DFT results

- platinum(IV) sulfide (R-3m): r²SCAN+rVV10 energy of exfoliation 11.5 meV/Å², E_exfol/atom 41 meV per atom, exfoliation energy from a more stable stacking 21.4 meV/Å²
- CdZnTe₂(30-1) surface (Cm), outermost layer CdZnTe₂, subsurface CdZnTe₂: r²SCAN+rVV10 mean E_surf 0.41 J m-2, directionally averaged mean tensile surface stress f 0.3 N/m
- FeOBr (Pmmn): r²SCAN+U+rVV10 monolayer thickness excluding van der Waals radii 5.51 angstrom, relaxation strain of the exfoliated layer 0.0 %, interlayer spacing in the crystal 8.40 angstrom, minimum interlayer atom–atom distance 3.83 angstrom
- bismuth disulfide (C2/m), sulfur-site vacancy (V_S), site multiplicity 4, Wyckoff letter i, coordinates 0.42, 0, 0.47: HSE06 ε(2-/0) − Ev 1.26 eV, Ec − ε(2-/0) 0.43 eV
- GaSi₆₄(110) surface (P-43m), outermost layer 16 Si, subsurface 16 Si and 16 Si and, on the other side, outermost layer GaSi₁₆, subsurface 16 Si: r2SCAN mean E_surf 1.51 J m-2, directionally averaged mean tensile surface stress f 0.4 N/m
- alpha-Zn2V2O7 (C2/c), interstitial Zn: r²SCAN with HSE06 band edges (remark: further charges may be stable) 300 K emission peak width (FWHM) for capture of a VBM hole by the +1 charge state 0.60 eV
- B1 hafnium monocarbide(110) surface, outermost layer a half layer of HfC, subsurface HfC: r2SCAN displacement of surface hafnium atoms away from the middle of the slab -0.19 angstrom, displacement of surface carbon atoms away from the middle of the slab -0.16 angstrom
- Sr₄IrO₆(10-11) surface (R-3c), outermost layer Sr, subsurface 2 O, from the bulk band edges: r2SCAN IP 3.09 eV